First-principles data

Compound & Space group & Method & Remark & Volume [Å³ per atom] \\
\hline
CuAuBiSn$_{2}$ & No. 156 & TM & doubtful: the cell isn't fully relaxed & 22.9 \\
Ba$_{3}$FeRuO$_{8}$ & No. 160 & DFT (PBEsol) & - & 15.6 \\